Simulation summary

At the harmonic transition-state theory on optB88-vdW//rev-vdW-DF2 level, the reaction MoCp(CO)2(NO)* + O* → Mo(CO)2(NO)* + cyclo[CH(O)CHCHCHCH]* on Mo(110) precovered with 11.4 O per nm² (in-plane cell area 1.75 nm²) (remark: the same calculation in rev-vdW-DF2 missed its lab check on clean surfaces' barriers; the layer rearranges into a higher form than its reference, and a lower one may exist; the layer rearranges into a lower form than its reference; the layer has a lower arrangement that the search missed; the path's real top is probably higher; only an estimate, as no saddle converged; may be too fast, as any rise to the separated fragments isn't counted) shows a lg(kf/s⁻¹) at 200 °C, site-normalised, unit coverages of -28.1, a lg(kf/s⁻¹) at 300 °C, site-normalised, unit coverages of -20.7 and a lg(kf/s⁻¹) at 400 °C, site-normalised, unit coverages of -15.5.

According to harmonic transition-state theory on rev-vdW-DF2, the reaction SiH3N(CH3)2* → N(CH3)2* + SiH3* on Ru/Si-terminated CsCl-type RuSi(110) precovered with 4.1 N(CH3)2 per nm² (in-plane cell area 0.97 nm²) (remark: this method missed its lab check on clean surfaces' barriers; the surface itself rearranges; the layer rearranges into a higher form than its reference, and a lower one may exist; a pose with a barely broken bond is lower; an adsorbed state may be short-lived; the saddle has no imaginary mode on a rigid slab; may be too fast, as any rise to the separated fragments isn't counted; further bonds break past the saddle) has a log10 of the forward rate constant in s⁻¹ at 200 °C of -6.9, a log10 of the forward rate constant in s⁻¹ at 300 °C of -3.7 and a log10 of the forward rate constant in s⁻¹ at 400 °C of -1.4.

At the harmonic transition-state theory on RPBE//rev-vdW-DF2 level, the reaction NiCp(NO)* → Ni(Cp)* + NO* on Ni-terminated δ-Ni2Si(100) (axes b < a < c) precovered with 2.9 N(CH3)2 per nm² (in-plane cell area 1.05 nm²) (remark: the layer rearranges into a higher form than its reference, and a lower one may exist; an adsorbate's ring lies on the surface, and has nearly left its metal; the barrier may be too high, as the path starts above the reactants' lowest state; may be too fast, as any rise to the separated fragments isn't counted) shows a log10 of the forward rate constant in s⁻¹ at 200 °C of 1.6, a log10 of the forward rate constant in s⁻¹ at 300 °C of 3.6 and a log10 of the forward rate constant in s⁻¹ at 400 °C of 5.0.

At the harmonic transition-state theory on optB88-vdW//rev-vdW-DF2 level, the dissociation of adsorbed SiHCl3 into adsorbed SiHCl2 and Cl on CO-precovered Co/Si-terminated CoSi(100) (3.4 CO/nm²) (in-plane cell area 1.17 nm²) (remark: the same calculation in rev-vdW-DF2 missed its lab check on clean surfaces' barriers; an adsorbed state may be short-lived; only an estimate, as no saddle converged) shows a log10 of the forward rate constant in s⁻¹ at 200 °C of 9.3, a log10 of the forward rate constant in s⁻¹ at 300 °C of 9.9 and a log10 of the forward rate constant in s⁻¹ at 400 °C of 10.3.